DFT results

Formula & Symmetry & Theory & Result \\
\hline
PdSnS & Pca21 & DFT-r2SCAN & elastic constant (C44) 38.8 GPa; elastic constant (C55) 45.5 GPa; elastic constant (C66) 40.9 GPa \\
Sr2ZnSnS5 & Cmc21 & DFT-r2SCAN & elastic constant (C44) 26.0 GPa; elastic constant (C55) 31.9 GPa; elastic constant (C66) 26.9 GPa \\
Mg2MnSe3 & Imm2 & r2SCAN+rVV10 and HSE06 & elastic constant (C44) 23.4 GPa; elastic constant (C55) 23.6 GPa; elastic constant (C66) 9.1 GPa \\
ordered CuGa0.5Al0.5SeS & C2 & DFT-r2SCAN & elastic constant (C44) 47.1 GPa; elastic constant (C55) 21.6 GPa; elastic constant (C66) 47.8 GPa; elastic constant (C15) 0.6 GPa; elastic constant (C25) -0.3 GPa; elastic constant (C35) -0.1 GPa \\